r²SCAN run on amorphous phase of In-Ga-Zn-O with 2:1:1 cation stoichiometry, O atom (bonded to 3 In and 1 Ga; 2.48 Å from the defect) at an O vacancy holding two H (charge +2; as one H on metal and a hydroxyl; the missing O was bonded to 3 In; nearest metals In at 1.9 Å, In at 2.1 Å, In at 2.3 Å, In at 3.1 Å and Ga at 3.3 Å) (remark: such values missed their lab check; a learned potential made the glass; the sign means little, as η is near 1) finished: ¹⁷O quadrupole coupling constant (C_Q) = 1.60 MHz, η (EFG) = 0.97
r²SCAN run on α-quartz SiO2 in P3221, V(Si)-P(Si) associate, charge -3, C1 symmetry, local vibrational mode: the highest of 2 found about its light atoms, mainly a stretch of O-P (remark: its lab check passed, but had no case like this; further local modes may be missing) finished: change in harmonic vibrational frequency on ¹⁸O labelling of one ¹⁶O lying 1.45 Å from the P of the defect = -38.7 cm^-1